Simulation summary

r²SCAN predicts that the (110) facet of orthorhombic Y₂AlSi₂ (space group Immm, orthorhombic) has a surface energy of 1.25 J/m2. r2SCAN+rVV10 gives the (111̄) facet of monoclinic CaYGaGeO₆ (space group P2₁, monoclinic) a surface energy of 1.68 J/m2. r²SCAN gives the (101̄1) facet of hexagonal InTi₄N₃ (space group P6₃/mmc, hexagonal) a surface energy of 1.88 J/m2. r²SCAN gives the (111) facet of cubic LiSn₄Se₄S₄ (space group F4̄3m, cubic) a surface energy of 0.21 J/m2.